Formula; Symmetry; Case; Method; Result
Mo1 Si1 Ti1; P-62m; -; RPBE; electronic DOS in a window of about ±0.2 eV centered on the Fermi energy 0.972 states/eV per atom
Ba1 Ge1 K2 O4; I-4; under an applied pressure of 12 GPa; AM05; V/N 16 Å^3/atom
Ga1 In2 S3 Se1; P3m1; -; PBE+D3(BJ); V/N 25 Å^3/atom
Al3P2As; Pmm2; +3.6% shear strain between [001] and [100]; DFT (PBEsol); CBM effective mass 0.30 m0